First-principles data

* MnPt7Ge2Bi2 (I4/mmm): r²SCAN magnetization M 0.00 μB/atom
* PuYbRa2O6 (Fm-3m): r²SCAN+U magnetization M 0.00 μB/atom
* MgTiIn (Pmmn): r²SCAN magnetization M 0.00 μB/atom
* MoNp2LiO8 (Cmmm): r²SCAN magnetization M 0.00 μB/atom